Fe6PtNi [P-6m2] by EAM (force field) → lowest optical phonon at the zone centre (negative if imaginary) 87.86 cm⁻¹
beta-indium monoselenide, +0.8% biaxial strain parallel to (0001) by r²SCAN+D4 → lowest optical phonon at the zone centre (negative if imaginary) 16.18 cm⁻¹
ReO3-type tungsten trioxide, uniaxial strain ∥ [110]: -3% by GGA-PBEsol (remark: doubtful) → lowest optical phonon at the zone centre (negative if imaginary) -312.9 cm⁻¹
YSc2In2N5 [R3m] by MACE-MPA-0 (machine-learned potential) → lowest optical phonon at the zone centre (negative if imaginary) 78.07 cm⁻¹
WZ indium phosphide by GGA-PBEsol → lowest optical phonon at the zone centre (negative if imaginary) 51.89 cm⁻¹
TaNbC2 [P-6m2] by GGA-PBE → lowest optical phonon at the zone centre (negative if imaginary) 206.6 cm⁻¹
ordered GaP₀.₂₅As₀.₇₅ [No. 215], fixed In₄PAs₃ cell by r²SCAN → lowest optical phonon at the zone centre (negative if imaginary) 94.55 cm⁻¹
MnSe [P63/mmc], at 16 GPa by r²SCAN (remark: not the ground state; doubtful: it relaxed to a cell whose proportions differ from the given one's by over 8%) → lowest optical phonon at the zone centre (negative if imaginary) 162.5 cm⁻¹
ordered Ta₀.₅Nb₀.₅P [No. 44], -1.2% biaxial strain parallel to (010) by SevenNet-0 (machine-learned potential) → lowest optical phonon at the zone centre (negative if imaginary) 111.1 cm⁻¹
ordered Sn₀.₅Ge₀.₅ [No. 51], shear strain of +2.25% between the [100] and [010] directions by r²SCAN → lowest optical phonon at the zone centre (negative if imaginary) 53.51 cm⁻¹
SnBi₂Sb₂Te₇ [No. 164], at 1.5 GPa by PET-OMat-S+D3(BJ) (machine-learned potential) → lowest optical phonon at the zone centre (negative if imaginary) 21.85 cm⁻¹
ScNbH₂ [No. 47], uniaxial strain ∥ [100]: +2.4% by GGA-PBEsol → lowest optical phonon at the zone centre (negative if imaginary) 137.0 cm⁻¹